First-principles data

## B₃Ni₅ in Pnma
r2SCAN results
formation energy from the elements: -0.27 eV per atom

## Nd2MnTiO6 in P21/c
r2SCAN results
formation energy from the elements: -3.30 eV per atom